First-principles data

- 2H-SnS2: r2SCAN+D3(BJ) atomic volume 23.0 A^3/atom
- Au2NiSn in P4/mmm, #123: SevenNet-l3i5 (machine-learned potential) bulk modulus 125 GPa